Simulation summary

A Rh_In center in bixbyite In2O3 (charge +1, spin 1/2, on the In site with 6 O at a mean 2.18 Å, about Ci symmetry, nucleus: In with 6 O at 2.13 to 2.27 Å, 3.34 Å from the atom with the most spin, mean of 2 alike) was studied in HSE (remark: the isotropic part lacks core polarization), where its isotropic ¹¹⁵In hyperfine coupling a equals -13.9 MHz and its axial ¹¹⁵In hyperfine coupling b (A∥ = a + 2b) equals 0.43 MHz.
The (O_P + S_P) complex in InP (charge +1, spin 1/2, about Cs symmetry, nucleus: In with 1 O at 2.30 Å and 3 P at 2.57 to 2.59 Å, 3.74 Å from the atom with the most spin, mean of 2 alike) was studied in r2SCAN on HSE06 geometries (remark: this charge is never the stable one; the isotropic part lacks core polarization; in a test radical the isotropic part was over 25% off the all-electron value), where its isotropic ¹¹⁵In hyperfine coupling a equals 628 MHz and its axial ¹¹⁵In hyperfine coupling b (A∥ = a + 2b) equals 22.0 MHz.
An Ir_Ga center in InGaZnO4 (space group P2/m) (Ga and Zn ordered in rows, charge 0, spin 1, about Cs symmetry, nucleus: In with 6 O at 2.15 to 2.23 Å, 3.65 Å from the atom with the most spin, mean of 2 alike) was studied in r2SCAN on HSE06 geometries (remark: the isotropic part lacks core polarization), where its isotropic ¹¹⁵In hyperfine coupling a equals 3.47 MHz and its axial ¹¹⁵In hyperfine coupling b (A∥ = a + 2b) equals 0.56 MHz.
The (In_Ga + Li_Ga) complex in GaN (charge -1, spin 1/2, about Cs symmetry, nucleus: In with 4 N at 2.08 to 2.13 Å, part of the defect, 5.05 Å from the atom with the most spin) was studied in r2SCAN on HSE06 geometries (remark: the isotropic part lacks core polarization), where its isotropic ¹¹⁵In hyperfine coupling a equals -19.7 MHz and its axial ¹¹⁵In hyperfine coupling b (A∥ = a + 2b) equals 4.52 MHz.